Simulation summary

Ta(110) surface, no adsorbates or surface termination groups, reaction MoF6 → MoF5* + F* (dissociative adsorption), lateral cell area of 1.23 nm² | RPBE//r²SCAN+rVV10 (remark: not checked against measurements; other bonds change too; the path was followed in a higher electronic state) | reaction energy (from the separated reactants to the product): -2.43 eV
amorphous SiO₂ with a surface OH density of 4.1 nm⁻², reaction (O)2AlCl* + H2O → (O)2Al(OH)* + HCl (co-reactant's ligand exchange; following O-H* + AlCl3 → O-AlCl2* + HCl and then O-H* + O-AlCl2* → (O)2AlCl* + HCl; the grafted Al is bonded to two O and one OH of the surface), lateral cell size 1.45 nm² | HSE06-D3(BJ)//r²SCAN+rVV10 with a CCSD(T) cluster correction (remark: not checked against measurements; one patch of a glass that a learned potential made) | reaction energy (from the separated reactants to the separated products): 0.51 eV | reaction energy (from the separated reactants to the adsorbed products, before desorption): 0.25 eV | desorption energy of the gaseous product: 0.26 eV
elementary step *H₂O → *OH + *H on Rh(211) in the presence of 1.7 adsorbed MeCp per nm², lateral cell area: 1.78 nm² | r²SCAN+rVV10//rev-vdW-DF2 (remark: not checked against measurements; the layer rearranges into a lower form than its reference; the layer has a lower arrangement that the search missed; the slab's lower magnetic state isn't used) | reaction energy (each species adsorbed separately): -0.79 eV
bare (110) surface of GaSb, etch step *SbH2 + *SbH → *Sb + SbH3(g) (SbH3 forming from SbH2 and a neighbouring SbH; once the site has reacted with 3 HBr), 1.58 nm² slab model | r²SCAN+rVV10 (remark: not checked against measurements; other bonds change too; the initial surface may have a lower form) | reaction energy (to the separated products): 1.85 eV | reaction energy (to the separated products, at the best site found): 0.83 eV | reaction energy (to the adsorbed products, before desorption): 1.13 eV
breakdown of CH₂NH already adsorbed on Co/Si-terminated CoSi₂(110) into CH₂* and NH* | RPBE//rev-vdW-DF2 (remark: not checked against measurements) | reaction energy (each species adsorbed separately): -0.63 eV
the reaction Ti(N(CH3)2)2Cl2* + Si* → Ti(N(CH3)2)2Cl* + SiCl* on Si/Ti-terminated C54-TiSi2(131) (axes a < b < c) | r²SCAN+rVV10//rev-vdW-DF2 (remark: this method puts whole depositions too far uphill) | reaction energy (each species adsorbed separately): 0.05 eV
decomposition of surface-bound CH₃CHCH₂ to surface-bound CH₂CHCH₂ and H on Si-terminated IrSi(011) (b < a < c) bearing an Si precoverage of 15.3 per nm², lateral cell area: 1.57 nm² | optB88-vdW//rev-vdW-DF2 (remark: not checked against measurements; the surface itself rearranges; an adsorbed state may be short-lived; the layer is metastable) | reaction energy (each species adsorbed separately): -0.17 eV
reaction Ni(CH2CHCH)* → Ni* + CH2CHCH* on Ni/Si-terminated NiSi(010) (axes b < a < c) | rev-vdW-DF2 (remark: this method puts whole depositions too far uphill) | reaction energy (each species adsorbed separately): -0.13 eV